Calculated properties

CoHgC4N4Se3S (P1) was studied in r²SCANh, where its calculated bandgap equals 2.93 eV.
cubic Sc2MgO4 (Fd-3m) was studied in OFR2, where its calculated bandgap equals 4.03 eV.
tetragonal CuRu4Nb3 (I4/mmm) was studied in hybrid DFT (HSE06), where its calculated bandgap equals 0.00 eV.
ZnSnBi2 (I-42d) (-0.75% uniaxial strain along [001]) was studied in DFT (r2SCAN), where its calculated bandgap equals 0.00 eV.
Within vdW-DF-cx, tetragonal Ta2SrBaO6 (P4/mmm) (+1.2% [001]/[110] shear strain) is found to have a calculated bandgap of 0.00 eV.
tetragonal BeTe (beryllium telluride) (P42/mnm) was studied in hybrid DFT (HSE06), where its calculated bandgap equals 2.69 eV. Measurements on BeTe (F-43m) find a band gap of 2.8 eV (indirect).
Within SCAN, MoVSe4 (P-6m2) is found to have a calculated bandgap of 0.15 eV.
double perovskite strontium aluminum tantalate (Fm-3m) was studied in GW (G₀W₀@r²SCAN), where its calculated bandgap equals 5.70 eV.
Within DFT (r2SCAN), orthorhombic Ga4PAsSb2 (Pmm2) is found to have a calculated bandgap of 0.38 eV.
Sr2CrWO6 (I4/m) was studied in HISS (remark: doubtful), where its calculated bandgap equals 0.47 eV.
Within hybrid DFT (HSE06), tetragonal Cd4MgTe5 (I-4m2) is found to have a calculated bandgap of 1.80 eV.
Within r²SCAN+rVV10, Bi2Cl2I3Br (P1) is found to have a calculated bandgap of 2.64 eV.
Within DFT (LDA), tetragonal ZnMgLi2Sb2 (P-4m2) is found to have a calculated bandgap of 0.92 eV.
Within r²SCAN0, tetragonal CaBaTe2 (P4/mmm) is found to have a calculated bandgap of 3.23 eV.
monoclinic AlGaIn2As4 (Cm) was studied in evGW0@r²SCAN, where its calculated bandgap equals 1.03 eV.
cubic sodium tantalum oxide (Pm-3m) was studied in optB88-vdW, where its calculated bandgap equals 2.26 eV. Measurements on NaTaO3 (perovskite, Pnma) find a band gap of 4.0 eV (approximate).